First-principles data

an extra Ga atom in amorphous SiO2, mean over cells' lowest sites; r2SCAN meta-GGA (remark: not checked against measurements; a learned potential made the glass); transition level ε(3+/+) measured from the VBM 0.44 eV; transition level ε(+/0) measured from the VBM 4.67 eV
InGaZnO4 [P2/m], vacancy of Ga next to interstitial H, with its cations ordered, net spin 0 μB at charge 0 and 1 μB at charge -1, in a metastable form at charge 0; DD-r2SCAN (remark: one charge is never the lowest (negative U); a lower electronic state was found; such values missed their lab check); vertical optical emission energy, conduction band to defect, charge 0 before capture 3.15 eV; vertical photoionization energy for hole emission from charge state 0 0.93 eV
gaseous ZrCl(NMe2), name: chloro(dimethylamido)zirconium; B2GP-PLYP-D3(BJ)//ωB97X-D3(BJ) (remark: the singlet is spin-contaminated, so the true gap may differ much; a ground state's spin is unsure); triplet-to-singlet electronic energy change 0.06 eV
aqueous SiF$_3$-F + NH$_3$ reaction (Si-F cleavage), 3 further explicit waters, etchant at 1 mol/L, associative path; DLPNO-CCSD(T)/CBS//B3LYP-D4 plus ωB97M-V/SMD solvation (remark: this method missed its lab check); Gibbs energy of the fourth transition state relative to the separated reactants (Si-F breaks and 3 H transfers, 25 °C) 27.2 kJ/mol; relative Gibbs energy of the post-reaction complex (25 °C, separated reactants as zero) 0.1 kJ/mol
aqueous complexation reaction [Ru(H$_2$O)$_6$]³⁺ + C$_4$H$_4$NO$_2$⁻ = [Ru(C$_4$H$_4$NO$_2$)(H$_2$O)$_5$]²⁺ + H$_2$O, ligand, in any protonation state: succinimidate; r2SCAN-D4/SMD//B3LYP-D4 with no outer waters (remark: the same calculation in ωB97M-V/SMD missed its lab check; the method's mean absolute error on like measurements is 8.8 log units); log stability constant (log₁₀ K) at 25 °C 25.9
amorphous indium-gallium oxide (1:5 In:Ga), O atom (neighbours Ga at 1.86 Å (which has 3 O), In at 2.10 Å (6 O), In at 2.18 Å (5 O); 3.17 Å from the defect) at an O vacancy holding one H (charge 0; as H on metal; the missing O was bonded to 1 In and 2 Ga; nearest metals Ga at 1.8 Å, Ga at 2.0 Å, In at 2.1 Å, Ga at 3.6 Å and Ga at 3.6 Å); r2SCAN meta-GGA (remark: a learned potential made the glass; it may ionize in a larger cell; this form is never the stable one in HSE06); s-projected atomic spin population (PAW sphere) 0.007 electrons; atomic p spin population (PAW sphere) 0.070 electrons
Ni(Me-amd)2 adsorbed on Al/Ni-terminated NiAl(110) precovered with 4.9 CN per nm², 1.64 nm² cell, Me-amd: N,N'-dimethylacetamidinate; rev-vdW-DF2 (remark: this method missed its lab check on clean surfaces); adsorption energy E$_{ads}$ (negative = bound) -3.14 eV
hydroxylated α-cristobalite SiO$_2$(101) (single silanols, 4.9 OH/nm²), band of the O-H stretch of weakly hydrogen-bonded OH bonded to Si (3 modes per cell) at the reacting site after the step O-H* + SiMe3Cl → O-SiMe2Cl* + CH4, 1.6 nm² cell; r2SCAN+rVV10 (remark: such values missed their lab check in r2SCAN+rVV10; the product may have lower forms; rough for a hydrogen-bonded group); Morse-corrected vibrational frequency 3529 cm^-1
beta-Si$_3$N$_4$, hafnium dopant on a silicon site, charge -1, spin 1/2, about Cs symmetry, nucleus: Si with 4 N at 1.67 to 1.77 Å, 2.95 Å from the atom with the most spin; DD-PBE0 on HSE06 geometries; Voronoi atomic spin population ρ 0.011 electrons
baddeleyite-type HfO$_2$, tungsten interstitial, charge -3, spin 1/2, about C1 symmetry, nucleus: W with 4 O at 2.09 to 2.23 Å and 6 Hf at 2.57 to 2.75 Å, part of the defect and with the most spin; PBEsol on HSE06 geometries (remark: this charge is never the stable one); Voronoi atomic spin population ρ 0.423 electrons
oxygen-doped wurtzite GaN (12.5% of the anion sites) with 4.17% compensating cation vacancies, stress-free, Ga46N42O6 cell, single domain; r2SCAN+rVV10 (remark: not checked against measurements); elastic constant C$_{11}$ 326 GPa; elastic constant C$_{12}$ 125 GPa; elastic constant C$_{13}$ 91 GPa; elastic constant C$_{33}$ 364 GPa; elastic constant C$_{44}$ 87 GPa
Ru(0001)-(2×2)-O (0.25 ML, hcp sites), RuO4 adsorbed, 1.01 nm² cell; rev-vdW-DF2//r2SCAN+rVV10 (remark: not checked against measurements; a lower, reacted state exists); adsorption energy of the intact molecule, negative when bound -3.11 eV
H-passivated Si(100)-2×1 with each dimer atom bonded to one H, reaction Si-H* + SiH3Cl → Si-Cl* + SiH4, 1.18 nm² cell, gas at 10 Pa; transition-state theory on HSE06-D3(BJ)//r2SCAN+rVV10 (remark: r2SCAN+rVV10 missed its lab check on sticking probabilities); common logarithm of the net per-site reaction rate in s⁻¹ at 150 °C, competition from other reactions ignored -14.9; common logarithm of the net per-site reaction rate in s⁻¹ at 250 °C, competition from other reactions ignored -11.7; common logarithm of the net per-site reaction rate in s⁻¹ at 350 °C, competition from other reactions ignored -9.6; common logarithm of the net per-site reaction rate in s⁻¹ at 450 °C, competition from other reactions ignored -8.0
CH$_3$CH$_2$SH + Si(CH$_3$)(OSiH$_3$)$_3$ → CH$_4$ + Si(OSiH$_3$)$_3$(SCH$_2$CH$_3$) transition state (gas phase), singlet path; second reactant: a molecular model of a methyl; surface modeled: a low-k organosilicate; ωB97X-D3(BJ); d(Si–S) of the forming bond 2.44 Å; Si–S Mayer bond order (forming bond) 0.67
gaseous GaH2Me, name: dihydrido(methyl)gallium; ωB97M-V without VV10//ωB97X-D3(BJ); μ 0.67 D
rutile TiO$_2$ with 2 Ti replaced by Al and 1 oxygen vacancy in a supercell of 16 formula units, lowest arrangement found, (001) film at 0% biaxial strain, space group Fmm2, the ideal rutile cell's axes a ≤ b, single domain at 0 K and fixed strain; DFT-LDA (remark: the same calculation in r2SCAN+rVV10 missed its lab check; functionals disagree on whether it's polar; the cell is polar, so this may be a frozen ferroelectric's response; undoped rutile TiO2 comes out much too soft); out-of-plane dielectric constant between fields of ±1 MV/cm 206; change in out-of-plane polarization from 0 to 1 MV/cm 18.14 μC cm⁻²; energy-storage density W at 1 MV/cm normal to the film 6.91 J/cm³